Simulation summary

compound, symmetry, method, maximum local magnetic moment [Bohr magnetons], magnetization [T]
GeNbVTe4, P21, r²SCAN+rVV10, 0.65, 0.00